Calculated properties

low-density a-InGaZnO<sub>4</sub> model with ρ = 5.24 g·cm⁻³, O atom (bonded to 1 In and 3 Zn; to 3 Zn without the defect; 3.25 Å from the defect) at interstitial H (charge -1; as a hydroxyl; nearest metals Zn at 2.5 Å, Ga at 2.5 Å, In at 2.6 Å, In at 2.7 Å and Zn at 3.0 Å) / HSE06 on r²SCAN geometries (remark: such values missed their lab check; a learned potential made the glass; metals trap two of the electrons, and in HSE06 such forms are almost never as stable as charge +1; includes a lasting rearrangement of the glass) / ¹⁷O quadrupolar coupling constant C_Q 2.88 MHz